{"formula": "Ca3PN(110) with a Zr5Si3(10-10) overlayer", "xc": "r2SCAN+rVV10 with HSE06 band edges", "remark": "this method failed a lab check: a barrier's change between two metals on one substrate", "electron barrier height [eV]": 0.77, "hole barrier height [eV]": 0.85}